Computed values

Calculations on substitutional Ti on Al sites at the RuAl(110)/TiN(111) interface (N-terminated TiN) (Γ = 1/1.64 atoms/nm², 13:21 interface supercell, twisted by 11.3°, TiN lattice strained 1.7% and -1.2%) with RPBE (remark: not checked against measurements; an idealized interface, with no sites tried inside the TiN) yield a minimum segregation energy over all sites, relative to a substitutional site in bulk RuAl (negative if bound) of -0.76 eV.
Calculations on the Al_Ru substitutional defect at the coincidence interface between RuAl(110) and O-terminated SiO2(0001) (α-quartz) (Ru replaced by an antisite 2.4 Å from the interface, coverage one antisite per 1.26 nm², 10 and 6 surface cells matched, relative rotation 0°, SiO2 strained 1.1% and -1%) with r²SCAN (remark: not checked against measurements; an idealized interface, with no sites tried inside the SiO2; the partner has distorted; the host has moments that may be an artifact; the interface was relaxed in a higher electronic state) yield an E_seg vs. substitutional solute in bulk RuAl (E_seg < 0: segregation favored) of -1.84 eV.